r2SCAN predicts that rhombohedral K2IrTa3O12 (R-3m) has an electronic density of states at the Fermi level N(EF) of 0.29 per eV per atom.
r²SCAN+U predicts that tetragonal BaNdMn2O6 (P4/mmm) has an electronic density of states at the Fermi level N(EF) of 0.094 per eV per atom.
r2SCAN gives orthorhombic Pt3Cu2Ga (Cmmm) an electronic density of states at the Fermi level N(EF) of 0.31 per eV per atom.
r2SCAN gives tetragonal YNiBi2 (P4/nmm) an electronic density of states at the Fermi level N(EF) of 0.54 per eV per atom.
r2SCAN predicts that Ba3Ir4Zn4 (I-43m) has an electronic density of states at the Fermi level N(EF) of 0.045 per eV per atom.
r2SCAN predicts that FeNb4Se8 (P63/mmc) has an electronic density of states at the Fermi level N(EF) of 0.41 per eV per atom.
r2SCAN gives monoclinic Ni3Pd2Cu (C2/m) an electronic density of states at the Fermi level N(EF) of 0.88 per eV per atom.
r2SCAN gives monoclinic Ca2Cu2Zn3 (C2/m) an electronic density of states at the Fermi level N(EF) of 0.45 per eV per atom.
r2SCAN gives Pd3Cu2Al (Cmmm) an electronic density of states at the Fermi level N(EF) of 0.28 per eV per atom.
r2SCAN predicts that SrMnGa2Ge (P4/mmm) has an electronic density of states at the Fermi level N(EF) of 0.32 per eV per atom.
r2SCAN predicts that monoclinic Sc6SnSi2Se3 (C2/m) has an electronic density of states at the Fermi level N(EF) of 0.23 per eV per atom.
r2SCAN predicts that tetragonal Zr3AgZn2 (P4/mmm) has an electronic density of states at the Fermi level N(EF) of 0.54 per eV per atom.